We ran evGW0 from r2SCAN on SrCa4O5 (I4/m) and found that its smallest direct gap from eigenvalue self-consistent GW0 is 6.70 eV.
When KBCl4 (I-42m) is calculated with evGW0 from r2SCAN, the smallest direct gap from eigenvalue self-consistent GW0 is 9.87 eV.
We ran evGW0 from r2SCAN on Ga2TiO5 (Cmcm) and found that its smallest direct gap from eigenvalue self-consistent GW0 is 5.82 eV.
When orthorhombic Ba(OH)<sub>2</sub>·H<sub>2</sub>O (Pmc2<sub>1</sub>) is calculated with evGW0 from r2SCAN, the smallest direct gap from eigenvalue self-consistent GW0 is 7.91 eV.
In the lab, KH2PO4 (I-42d) shows a band gap of 6.95 eV (298 K). We ran evGW0 from r2SCAN on KH2PO4 (Fdd2) and found that its smallest direct gap from eigenvalue self-consistent GW0 is 9.69 eV.
We ran evGW0 from PBE on rhombohedral TlAlO<sub>2</sub> (R32) and found that its smallest direct gap from eigenvalue self-consistent GW0 is 4.42 eV.
We ran evGW0 from r2SCAN on orthorhombic Ba<sub>2</sub>(PO<sub>4</sub>)I (Pbcm) and found that its smallest direct gap from eigenvalue self-consistent GW0 is 6.75 eV.
We ran evGW0 from PBE on La2PO2 (P-1) and found that its smallest direct gap from eigenvalue self-consistent GW0 is 1.69 eV.
When tetragonal Cs<sub>2</sub>CaCl<sub>4</sub> (I4/mmm) is calculated with evGW0 from r2SCAN, the smallest direct gap from eigenvalue self-consistent GW0 is 8.71 eV.
When tetragonal KMg<sub>2</sub>InCl<sub>6</sub> (P4/mmm) is calculated with evGW0 from r2SCAN, the smallest direct gap from eigenvalue self-consistent GW0 is 6.87 eV.
We ran evGW0 from r2SCAN on cubic Ca<sub>3</sub>NF<sub>3</sub> (Pm-3m) and found that its smallest direct gap from eigenvalue self-consistent GW0 is 4.60 eV.
When orthorhombic lithium metasilicate (Li<sub>2</sub>SiO<sub>3</sub>) (Cmc2<sub>1</sub>) is calculated with evGW0 from r2SCAN, the smallest direct gap from eigenvalue self-consistent GW0 is 9.65 eV.